According to HSE06, Cs$_2$KLa$_3$Te$_5$Se (P1) (remark: doubtful: it includes the strain energy of another functional's geometry) has a mixing enthalpy with respect to C2/m Cs$_2$KLa$_3$Te$_6$ and C2/m Cs$_2$KLa$_3$Se$_6$ of 4.043 meV atom⁻¹.